ordered MoS0.5Se1.5 [P3m1, #156] (+1.2% uniaxial strain along [0001]) was studied in PBE+D3(BJ), where its mean transverse strain equals -0.059 %.
Within GGA-PBE, ordered Mg0.75Zn0.25O [P4/mmm, #123] (-1.2% uniaxial strain along [001]) is found to have a mean transverse strain of 0.360 %.
magnesium metastannate [R32, #155] (+1.2% uniaxial strain along [11-20]) was studied in GGA-PBEsol, where its mean transverse strain equals -0.343 %.
MoGeC2 [P3m1, #156] (+4.5% uniaxial strain along [0001]) was studied in GGA-PBEsol, where its mean transverse strain equals -1.175 %.
Within GGA-PBEsol, NiAg [R-3m, #166] (+1.5% uniaxial strain along [0001]) is found to have a mean transverse strain of -0.368 %.
GdRuNiSi2 [I-4m2] (+0.75% uniaxial strain along [001]) was studied in GGA-PBE, where its mean transverse strain equals -0.204 %.
calcium phosphide [P-3m1, #164] (-2% uniaxial strain along [11-20]) was studied in GGA-PBEsol, where its mean transverse strain equals 1.446 %.
Within PBE+D3(BJ), ordered In0.375Ga0.5Al0.125Se [P3m1, #156] (+2% uniaxial strain along [1-100]) is found to have a mean transverse strain of -0.488 %.
Within GGA-PBEsol, SrSnBi2 [I4/mmm, #139] (-0.8% uniaxial strain along [110]) is found to have a mean transverse strain of 0.268 %.
Within GGA-PBE, ordered Mg0.5Zn0.5O [R3m, #160] (+1.2% uniaxial strain along [11-20]) is found to have a mean transverse strain of -0.417 %.
Within GGA-PBE, BaSrScNbO6 [P4/nmm, #129] (-2.4% uniaxial strain along [110]) is found to have a mean transverse strain of 0.561 %.
Al3As2Sb [P3m1, #156] (-1.5% uniaxial strain along [0001]) was studied in GGA-PBEsol, where its mean transverse strain equals 0.342 %.